Computed values

Within DD-PBE0 on HSE06 geometries, Ta replacing Hf next to S replacing O in m-HfO2 (charge -1, spin 1, on the O site with 3 Hf at a mean 2.08 Å, about C1 symmetry) is found to have a combined contribution of all hafnium atoms to the net spin magnetisation of 0.22 electrons, a combined contribution of all oxygen atoms to the net spin magnetisation of 0.49 electrons, a combined contribution of all sulfur atoms to the net spin magnetisation of 0.06 electrons and a combined contribution of all tantalum atoms to the net spin magnetisation of 1.23 electrons.
Within HSE06, Y replacing Hf next to Sr replacing Hf in ordered Hf0.5Zr0.5O2 (Pc) (polar orthorhombic phase, Hf and Zr in alternate (001) planes, charge 0, spin 1/2, about C1 symmetry) (remark: a lower, rearranged state exists) is found to have a combined contribution of all hafnium atoms to the net spin magnetisation of -0.01 electrons, a combined contribution of all oxygen atoms to the net spin magnetisation of 1.04 electrons, a combined contribution of all strontium atoms to the net spin magnetisation of 0.00 electrons, a combined contribution of all yttrium atoms to the net spin magnetisation of 0.00 electrons and a combined contribution of all zirconium atoms to the net spin magnetisation of -0.03 electrons.